Simulation summary

r²SCAN gives cleavage along a (111) plane decorated with He interstitials in Ir (Fm-3m) (helium sheet concentration 3.91/nm², equivalent to 1 in every 4 primitive planar cells, neutral supercell, split at an interlayer distance of 2.22 Å and then relaxed, He on the exposed face) (remark: the height means little) a signed perpendicular distance Δz of He above the outermost atom of the host of 3.84 Å.